First-principles data

* ordered PbS₀.₇₅Te₀.₂₅ in C2/m, under uniaxial strain of +1.5% in the [100] direction: r2SCAN meta-GGA hole effective mass (harmonic mean over directions) 0.160 m_e